1. zincblende GaAs in F$\bar{4}$3m, As-site F, charge +2, C2v symmetry, atom: the defect's F, with 2 Ga as neighbours: r²SCAN bond angle θ(Ga-F-Ga) 136 °